With transition-state theory on r2SCAN+rVV10 (no better than guessing on published processes), we obtain for the initial uptake of (cyclopentadienyl)tris(dimethylamido)hafnium after the inhibitor benzaldehyde (100 Pa; a layer with a one-molecule gap in each cell wherever it stays) on bare Ru(0001) versus amorphous HfO2 with 6.7 OH per nm² (precursor at 10 Pa) (remark: this method missed its lab check on sticking probabilities; first steps on ideal surfaces, not a film's selectivity; one patch of a glass that a learned potential made; this approach missed its lab check on selectivity; uptake on Ru(0001) may be too high) a log10 of the uptake rate on Ru(0001) over that on HfO2 (150 °C) of -3.3, a log10 of the uptake rate on Ru(0001) over that on HfO2 (250 °C) of -4.7 and a log10 of the uptake rate on Ru(0001) over that on HfO2 (350 °C) of -5.7.